| compound | case | functional | remark | initial-state chemical shift of the Ga 1s binding energy from its mean in the defect-free film [eV] | ΔEB(Ga 1s, initial state) with respect to the same site in the defect-free cell [eV] |
|---|---|---|---|---|---|
| amorphous In-Ga-Zn oxide (In:Ga:Zn = 3:2:1) | Ga atom (bonded to 5 O; 2.62 Å from the defect) at an O vacancy (charge +2; the missing O was bonded to 2 In, 1 Ga and 1 Zn; nearest metals In at 2.4 Å, In at 2.5 Å, Ga at 2.6 Å, Zn at 2.9 Å and Zn at 3.0 Å) | r2SCAN meta-GGA | not checked against measurements; a learned potential made the glass; without the cell's charged background, about 0.2 eV higher per unit of positive charge; with the core hole its sign may differ | -0.12 | -0.15 |